We ran DFT (r2SCAN) on Ba$_{3}$Sr in P4/mmm, No. 123 and found that its E$_{f}$ is 0.01 eV/atom.
When SnGeMoSiO6 in R3 is calculated with DFT (r2SCAN) (remark: doubtful: it includes the strain energy of another functional's geometry), the E$_{f}$ is -1.91 eV/atom.
When BaHgSn in P-6m2 is calculated with hybrid DFT (HSE06), the E$_{f}$ is -0.64 eV/atom.
When Ag3Au2Sn in C2 is calculated with DFT (r2SCAN), the E$_{f}$ is -0.04 eV/atom.